Computed values

Formula, System, Functional, Remark, Average length of the bonds undergoing the stretching vibration [Å]
α-cristobalite SiO2(101) slab bearing 4.9 single silanols (≡Si-OH) per square nanometer of surface, "band of the Si-O stretch of OH bonded to Si (mixed with the wag of SiH2 bonded to N and O; the lower in wavenumber of 2 such; 2 modes per cell) at the reacting site after the step O-SiMe3* + SiH2(NEt2)2 → O-SiH2(NEt2)* + SiMe3(NEt2) (earlier: SiMe3(NMe2) binds at O-H and loses NMe2 as HNMe2), 1.6 nm² supercell", rev-vdW-DF2, the product may have lower forms, 1.645